Formula, Symmetry, Functional, Cell length a [Å], c [Å]
TiWCo4, P-6m2, DFT-PBEsol, 4.639, 7.525